{"formula": "CaAg2SiSe4 (100) surface", "sg": "I222", "case": "slab thickness = 3.5 Å", "xc": "DFT-HSE06", "surface energy γ [J/m²]": 0.19}
{"formula": "YPtAs", "sg": "P6_3/mmc", "case": "Ca_Y defect (site 2 of 2), doped with 6.25% calcium", "xc": "r2SCAN+rVV10", "average DOS within approximately ±0.4 eV of the Fermi level [states/eV per atom]": 0.231}